formula  functional  remark  result
the gas-phase dissociative electron attachment e⁻ + TaEtCl2 → TaEtCl + Cl⁻  B2GP-PLYP-D3(BJ)//ωB97X-D3(BJ)  not checked against measurements; a ground state's spin is unsure  thermochemical threshold E_th(0 K) 1.25 eV
NiO adsorbed on Ni(111)  rev-vdW-DF2  -  nearest-neighbor distance from adsorbate Ni to surface Ni 2.27 Å; smallest bond length between O of the adsorbate and Ni of the surface 1.89 Å; intramolecular Ni–O bond length of the adsorbed species 1.89 Å